Simulation summary

Crystal & Space group & Method & Result \\
\hline
tetragonal YCu$_{9}$Sn$_{2}$ & P4/mbm & r2SCAN & avg. Bader vol. (Y) 15.3 Å3; avg. Bader vol. (Cu) 13.1 Å3; avg. Bader vol. (Sn) 20.1 Å3 \\
hexagonal NaLiO$_{2}$ & P6$_{3}$/mmc & r2SCAN & in-plane electron effective mass m*$_{ab}$ 0.91 m₀; m$_{e}$* along c 0.37 m₀ \\